First-principles data

Ta<sub>6</sub>ReAu (P4/mmm), (001) slab; r2SCAN+rVV10; vacuum work function: 4.75 eV
Ti2NbBi (P4/mmm); r²SCAN; net magnetic moment μ: 0.00 μB per atom
CeRu4P12 (Im-3); r²SCAN; calculated energy band gap: 0.41 eV; vs observed: band gap = 0.09 eV (filled skutterudite, resistivity)
NiAl31O48 (P1); r²SCAN; ΔH<sub>f</sub>: -3.23 eV atom⁻¹